Formula, Symmetry, Theory, Remark, Result
NbV2Te6, "C2/m, no. 12", r2SCAN+rVV10, -, computed energy band gap of an isolated layer 0.00 eV
Co2TaSe3, P21/m, hybrid DFT (HSE06), -, computed energy band gap of an isolated layer 0.24 eV
CaPb2P2, P63/mmc, hybrid DFT (HSE06), -, computed energy band gap of an isolated layer 1.61 eV
Cu2ReCl6, "R-3, no. 148", r2SCAN+rVV10, -, computed energy band gap of an isolated layer 1.07 eV; computed minimum direct band gap of the monolayer 1.13 eV; computed energy gap of an isolated layer including spin–orbit effects 0.94 eV
Ca(N3)2·2H2O, "P2_1/c, no. 14", r2SCAN+rVV10, -, computed energy band gap of an isolated layer 4.50 eV; computed minimum direct band gap of the monolayer 4.55 eV
In3TeSe3, R-3, hybrid DFT (HSE06), -, computed energy band gap of an isolated layer 0.07 eV
Rb(H2)(SeH), "Pmc2_1, no. 26", hybrid DFT (HSE06), "The exfoliation energy lies outside the usual range, so it may be wrong", computed energy band gap of an isolated layer 4.29 eV
MnGaSe3, "C2/m, no. 12", hybrid DFT (HSE06), -, computed energy band gap of an isolated layer 0.94 eV